Computed values

- MgFe2B2 (space group I4/mmm, tetragonal): MACE-MPA-0 (machine-learned potential) (remark: not the ground state) bulk modulus K 140 GPa
- C18H8N4O2 (space group C2/m, monoclinic), +2% uniaxial strain along [100], other dimensions held: r²SCAN+D3(BJ) mean NN distance 1.201 angstrom, shortest center-to-vertex distance in the N coordination polyhedron 1.310 angstrom, longest N bond length in the first coordination shell 1.359 angstrom